First-principles data

CH₃CH₂CH₂ on CsCl-type RuSi(110) terminated by both Ru and Si was studied in rev-vdW-DF2, where its q_ads (Bader) equals -0.18 e, its change in work function due to adsorption of one adsorbate per 0.97 nm² equals -0.43 eV and its highest harmonic wavenumber of the adsorbate equals 3013 cm^-1.
A free-standing [110] NW (diameter 1.48 nm) of copper dialuminide (CuAl₂) (I4/mcm) (102 atoms per unit cell, composition Al₆₈Cu₃₄, T = 300 K, transport along the wire axis, projected onto atomic spheres) was studied in DFT (r2SCAN) (remark: the k-mesh may miscount a channel), where its G_undercoordinated/G_total (ballistic) equals 55.0 %.
Within r²SCAN on HSE06 geometries, a missing O atom (v_O) in C-type yttrium(III) oxide (charge -1, spin 1/2, about C1 symmetry, nucleus: O with 4 Y at 2.24 to 2.30 Å, 4.32 Å from the atom with the most spin) (remark: in a test radical the isotropic part was over 25% off the all-electron value) is found to have an isotropic hyperfine interaction with the oxygen-17 nucleus of -11.3 MHz and an A_dip(¹⁷O) (A∥ = A_iso + 2A_dip) of -2.21 MHz.
Within LAK on r²SCAN geometries, an O atom (neighbours Ga at 1.85 Å (which has 4 O), In at 2.14 Å (4 O), Zn at 2.17 Å (4 O), Zn at 2.48 Å (5 O); 1.66 Å from the defect) at an O vacancy (charge +1; the missing O was bonded to 1 In, 1 Ga and 1 Zn; nearest metals In at 1.8 Å, Ga at 2.2 Å, Zn at 2.2 Å, Zn at 2.8 Å and Ga at 3.0 Å) in amorphous InGaZnO₄ generated with a cooling rate of 3 K/ps (remark: a learned potential made the glass; it may ionize in a larger cell; this form is never the stable one in HSE06) is found to have an integrated s spin density within the atom's PAW sphere of 0.009 electrons and a p spin population ρp inside the atom's PAW sphere of 0.065 electrons.
Within optB88-vdW//rev-vdW-DF2, Ta(CH₃OH)(NH)(ads) → Ta(NH)(ads) + CH₃OH(ads) on ε-TaN(101̄1) (N termination) (remark: this method puts whole depositions too far uphill) is found to have a reaction energy E_rxn, non-interacting separate adsorbates of -0.18 eV.
Within DFT (r2SCAN), a missing Si atom near the interface of SiO₂ with Si(001) (model 3) (d = 4.8 Å into Si from interface 2, 4 bonded Si neighbours) (remark: one site in one model; a nearby site is lower; a lower state of another sort isn't counted; the defect moves or rebonds away from this site; the carrier is trapped on other atoms nearby; not converged with the cell's size; the same calculation in HSE06 missed its lab check) is found to have a U_eff (q = -1) of 0.87 eV.
the reaction OSiO* → SiO* + O* on Ir(111) was studied in harmonic transition-state theory on optB88-vdW//rev-vdW-DF2 (remark: the same calculation in rev-vdW-DF2 missed its lab check on barriers), where its log10 kf(200 °C) in s⁻¹ equals 3.4, its log10 kf(300 °C) in s⁻¹ equals 5.2, its log10 kf(400 °C) in s⁻¹ equals 6.5 and its log10 kb (s⁻¹ per site, unit coverages) at 300 °C equals 6.5.
Within r²SCAN+rVV10, the reaction HfCl4 → HfCl3* + Cl* at a full inhibitor layer of bis(dimethylamino)dimethylsilane (bound by SiMe2(NMe2)2 → SiC6H17N2* + ½ H2; 1.9 per nm²) on clean Ru(0001) (slab cell with a surface area of 1.57 nm²) (remark: not checked against measurements; an unconfirmed saddle; the inhibitors move aside, over an unknown barrier) is found to have a saddle-point energy relative to the isolated reactants of -0.73 eV, an energy barrier with respect to the adsorbed state of 0.13 eV and an ETS(inhibited) − ETS(uninhibited), each at its best site of 2.09 eV.
Within DFT (r2SCAN), a substitutional Ag impurity at the Hf site (Ag_Hf) in baddeleyite-type hafnium dioxide (spin magnetic moments of 1 and 0 μB in charge states 0 and -1, respectively) (remark: one charge is never the lowest (negative U); the host also self-traps holes; from an extrapolated curve; such barriers missed their lab check, and real ones can be far lower) is found to have a classical hole capture barrier at charge -1 from the configuration coordinate diagram of 0.08 eV and an Eb (Marcus), hole capture, q = -1 of 0.11 eV.
Within DFT (r2SCAN), the Cu(111)/Ru(0001) (fcc/hcp) contact with 6.8 at./nm² of interfacial O (lower crystal first, 13:12 ratio of surface cells, max. strain 1.4%, 16° between close-packed directions of adjacent crystals) (remark: an idealized interface; a lower structure may exist) is found to have an average net charge of the interlayer's oxygen atoms from Bader partitioning of -1.03 e, a shortest O–Cu interatomic distance of 1.85 Å and a shortest O–Ru interatomic distance of 1.96 Å.
CHCHCHCC adsorbed on Ni/Si-terminated NiSi(111) precovered with 13.0 Si per nm² (1.16 nm² cell) was studied in rev-vdW-DF2 (remark: this method missed its lab check on clean surfaces), where its formation energy (reference species: CH₄(g), H₂(g)) equals 6.55 eV and its coverage-induced change in adsorption energy from the clean surface (positive if weaker) equals 0.52 eV.
an O vacancy in amorphous In-Zn oxide (In:Zn = 1:5) (150-atom sample no. 2) was studied in HISS + transition-state theory with r²SCAN prefactors (remark: a learned potential made the glass; not checked against measurements; a lower path may be missing), where its log₁₀ Dq (cm² s⁻¹), q = +2, at 100 °C equals -26.3, its log₁₀ Dq (cm² s⁻¹), q = +2, at 200 °C equals -20.9, its log₁₀ Dq (cm² s⁻¹), q = +2, at 300 °C equals -17.3 and its log₁₀ Dq (cm² s⁻¹), q = +2, at 400 °C equals -14.8.
Si–N bond cleavage in the silicon oxynitride cluster model Si(OSiH₃)₂(NH₂)-NHSiH₃ by HF in aqueous solution (1 M etchant, 3 more waters treated explicitly, associative channel, distinct from the lowest-lying path found) was studied in r²SCAN-D4/SMD//B3LYP-D4 (remark: this method missed its lab check; ωB97M-V's Si-N barriers are far below those from measured etch rates), where its effective activation Gibbs energy at 25 °C (maximum rise above the lowest preceding minimum, reactants included) equals 65.3 kJ/mol.
Within PBEsol on rescaled r²SCAN geometries, F in an interstitial position (Fᵢ) in trinickel aluminide (Ni₃Al) (Pm3̄m) (P_HF = P_H₂ = 1 bar, solid solution only, compounds not considered) (remark: not checked against measurements; run without spin, though r2SCAN would give the crystal moments) is found to have a log₁₀ solubility of F (F/host atomic ratio) at 100 °C of -56.0, a log₁₀ solubility of F (F/host atomic ratio) at 400 °C of -33.1 and a log₁₀ solubility of F (F/host atomic ratio) at 800 °C of -22.4.
The reaction Mo(CO)6 → Mo(CO)6* (between the inhibitors) at a full inhibitor layer of isopropanol (bound by iPrOH → C3H7O* + ½ H2; 4.0 per nm²), less one molecule per cell, on clean W(110) (surface cell area 1.48 nm², p = 10 Pa) was studied in transition-state theory on rev-vdW-DF2//r²SCAN+rVV10 (remark: not checked against measurements; from a constrained structure, not a true saddle; the inhibitors move aside, over an unknown barrier; the top may be a constrained point on the way into the layer; with estimated vibrations), where its log10 of the net rate per site in s⁻¹ at 150 °C, ignoring competing reactions equals -9.4, its log10 of the net rate per site in s⁻¹ at 250 °C, ignoring competing reactions equals -8.0 and its log10 of the net rate per site in s⁻¹ at 350 °C, ignoring competing reactions equals -7.0.
CH₃Br(a) → CH₃(a) + Br(a) on the Si-terminated (101̄2) face of TaSi₂ was studied in rev-vdW-DF2 (remark: not checked against measurements), where its reaction energy E_rxn, non-interacting separate adsorbates equals -1.78 eV.
the gas-phase reaction HN(CH3)2 + cyclo[OSiH2OSiH2OSiH2] → CH3N(CH3)SiH2OSiH2OSiH2OH (second reactant: a molecular model of a siloxane ring of three Si; surface modeled: silica) was studied in r²SCAN-D4//ωB97X-D3(BJ) (remark: not checked against measurements), where its ΔrH(298 K) equals 9.4 kJ/mol.
Within PBE0-D3(BJ) on r²SCAN+rVV10 geometries, the reaction As-As + H2O → As-OH + H-As of one molecule with one As-As bond in non-crystalline As₂Se₃ (at one 2.55 Å bond picked as typical, with the attacked As bonded to 2 Se and 1 As, and the leaving As to 2 Se and 1 As at angles of 101° and 103° to the bond) (remark: the same calculation in r2SCAN+rVV10 missed its lab check on reaction energies; a learned potential made the glass; the attacked bond doesn't fully break) is found to have an overall reaction energy from the free gas molecule and guest-free glass to the product (negative if downhill) of 1.26 eV.
3C-SiC (F-43m) containing 3.0×10²¹ cm⁻³ of substitutional Al_C (6.25% of the C sublattice) (neutral dopants on a regular lattice, r2SCAN cell of the dopant-free crystal, SOC off) was studied in TASK on r²SCAN geometries (remark: not checked against measurements; its carriers are neither clearly free nor bound), where its minority-spin energy shift of the lowest split CBM component (doped minus undoped) equals -0.291 eV, its share of the minority-spin CBM spectral weight carried by the lowest split level equals 27 %, its ΔE_CBM (doped − undoped, 2nd-lowest sublevel, minority spin) equals 0.180 eV and its CBM spectral weight in the second lowest of its split levels (minority spin) equals 66 %.
Within rev-vdW-DF2//r²SCAN+rVV10, NH2 adsorbed on Si(100)-(2×1), with one NH2 and one H on each dimer, and every NH2 on the same side of the row (coverage 0.85 per nm², intact) (remark: not checked against measurements; at best metastable, as a reacted form is lower in r2SCAN+rVV10; a bond of the surface opens) is found to have an adsorption energy (negative if bound) of -1.90 eV.
The N–N complex (N_O–N_O) in rutile stannic oxide (P4₂/mnm) (global-minimum configuration found for each charge state) was studied in hybrid DFT (HSE06) (remark: not checked against measurements), where its relaxation volume in charge state +2 with the Fermi level at the valence band maximum equals 6.1 Å^3 and its relaxation volume for q = +2, EF at the CBM equals 23.7 Å^3.
The vacancy–N complex (v_O–N_O) in sinoite (disilicon dinitride oxide) (net charge +2, electron spin 1/2, roughly Cs local symmetry) was studied in hybrid DFT (HSE06), where its integrated spin density summed over all N sites equals 0.98 electrons, its integrated spin density summed over all O sites equals 0.01 electrons and its integrated spin density summed over all Si sites equals 0.01 electrons.
the gas-phase reaction SiCl3CH3 → CH3 + SiCl3 was studied in optB88-vdW//PBE0-D3(BJ) (remark: not checked against measurements), where its ΔrH(298 K) equals 364.6 kJ/mol.
the Rh(η4-C4H6)Cp/purge/HI/purge/H₂/purge sequence for thermal ALD of Rh on Rh(111) (doses: 10 Pa for 2 s then 100 Pa for 10 s then 100 Pa for 10 s, with 5 s purges) was studied in a mean-field microkinetic model on rev-vdW-DF2 (worse than guessing on published processes) (remark: this model missed its lab check; the precursor already loosens a ligand as it lands; the model has no sink for the precursor's carbon, so any that stays limits growth; by-products leave only because the model's crowding weakens their binding; self-limited growth), where its net per-cycle Rh growth at 300 °C equals 1.8 atoms/nm² and its net per-cycle Rh growth at 400 °C equals 1.8 atoms/nm².
Within scalar-relativistic r²SCAN, the isolated neutral Ag–Ba diatomic system (lowest-lying state found, unrestricted orbitals) is found to have a ⟨S²⟩(R = 2.4 Å) of 0.75 and a ⟨S²⟩(R = 2.6 Å) of 0.75.
Within DFT-PBEsol, the band of the antisymmetric deformation of CH3 bonded to N (4 modes per cell) at the reacting site after the step Ge-H* + SiMe3(NMe2) → Ge-NMe2* + SiHMe3 on hydrogen-terminated germanium (100)-(2×1) with one hydrogen atom at each end of every dimer (A_cell = 1.3 nm²) (remark: not checked against measurements; the product may have lower forms; rough, from few k-points) is found to have an in-plane infrared intensity Ix + Iy per cell of 85 km/mol.
CaAl₂Si₂ (P3̄m1) (r2SCAN-optimized geometry) was studied in LAK + Boltzmann transport with a constant mean free path (remark: not checked against measurements; its Fermi surface is small, so slight doping could change this greatly), where its three-axis average of the transverse orbital MR at a field-mean free path product of 100 T nm equals 6.7 %, its three-axis average of the transverse orbital MR at a field-mean free path product of 1000 T nm equals 290 %, its longitudinal orbital MR ratio [ρ(B) − ρ(0)]/ρ(0) at Bℓ = 100 T nm, three-axis mean equals 1.8 % and its longitudinal orbital MR ratio [ρ(B) − ρ(0)]/ρ(0) at Bℓ = 1000 T nm, three-axis mean equals 18 %.
Within rev-vdW-DF2 on r²SCAN+rVV10 geometries, single Rh atom on free-standing graphene with a six-atom vacancy (one ring removed) whose 6 edge atoms are each terminated by one F (remark: not checked against measurements; a trap on the path costs more to leave) is found to have an energy barrier for passing through the monolayer from the landing site of 1.50 eV.
Within LAK on r²SCAN geometries, an In atom (bonded to 5 O; 3.95 Å from the defect) at an O vacancy holding one H (charge +1; as H on metal; the missing O was bonded to 2 In and 1 Ga; nearest metals In at 2.0 Å, In at 2.2 Å, Ga at 2.9 Å, In at 3.3 Å and In at 3.9 Å) in amorphous In-Ga-Zn oxide (In:Ga:Zn = 4:1:1) (remark: such values missed their lab check, which had only other elements; a learned potential made the glass; includes a lasting rearrangement of the glass) is found to have a ¹¹⁵In NQCC (C_Q) of -193 MHz.
Within harmonic transition-state theory on optB88-vdW//rev-vdW-DF2, the reaction MoCl4* + SiH3* → MoCl3* + SiH3Cl* on Si-terminated hexagonal MoSi2(10-11) (remark: the same calculation in rev-vdW-DF2 missed its lab check on barriers; the surface itself rearranges; a much lower path may exist; further bonds break past the saddle) is found to have a log10(kf/s⁻¹) at 200 °C, per site at unit coverages of -3.6, a log10(kf/s⁻¹) at 300 °C, per site at unit coverages of -0.8, a log10(kf/s⁻¹) at 400 °C, per site at unit coverages of 1.1 and a log10 kb (s⁻¹ per site, unit coverages) at 300 °C of -3.8.
Within scalar-relativistic ωB97M-V, the isolated neutral Mo–Xe diatomic system (lowest-energy electronic solution found, head-on encounter, energy as ECM) (remark: not checked against measurements) is found to have a r_min(E = 1000 eV) of 0.713 Å and a r_min(E = 3000 eV) of 0.511 Å.
Within r²SCAN+rVV10, Ti-doped polar orthorhombic Hf₀.₅Zr₀.₅O₂ (Pca2₁) with Ti on 6.25% of cation sites (on a (001) polar-phase template at 0% epitaxial strain, in its own energetically favored orientation, one Hf₁₅Zr₁₅Ti₂O₆₄ quasirandom configuration) (remark: not checked against measurements) is found to have a total energy relative to the ferroelectric orthorhombic (Pca2_1) film of 0.0 meV per formula unit.